Calculated properties

r²SCAN gives W in Im-3m (in shear on (110) along [1-11], other stresses relaxed) a shear modulus G at small strain of 174 GPa.
r²SCAN predicts that C in Fd-3m (in shear on (111) along [11-2], other stresses relaxed) has a shear modulus G at small strain of 525 GPa.